First-principles data

We ran DFT-PBEsol on Fe5Pt4Ni [P4/mmm] and found that its net magnetic moment μ is 1.61 μ_B/atom.
When AlIn$_{2}$O$_{6}$Ti [No. 146] ((0001) in-plane biaxial strain of -1%) is calculated with DFT (LDA), the net magnetic moment μ is 0.08 μ_B/atom.
We ran DFT-PBEsol on CaO$_{6}$Pb$_{2}$Ru [No. 146] (R3 ordering, 71% unlike pairs) and found that its net magnetic moment μ is 0.20 μ_B/atom.
When CoCu$_{3}$O$_{8}$Pd$_{4}$ [No. 166] is calculated with DFT-PBEsol, the net magnetic moment μ is 0.07 μ_B/atom.
We ran BEEF-vdW on CoPt$_{6}$Rh$_{2}$Sc$_{3}$ [No. 12] (-3.6% equibiaxial strain in (001), other strain components zero) and found that its net magnetic moment μ is 0.15 μ_B/atom.
When Co$_{4}$GeMn$_{2}$Si [No. 123] is calculated with DFT-r2SCAN, the net magnetic moment μ is 1.25 μ_B/atom.
When Ag$_{4}$CoNi$_{3}$ [No. 160] is calculated with DFT-PBEsol, the net magnetic moment μ is 0.38 μ_B/atom.
When CoCuF$_{6}$Rh [No. 149] (parallel magnetic moments) is calculated with DFT-HSE06, the net magnetic moment μ is 0.33 μ_B/atom.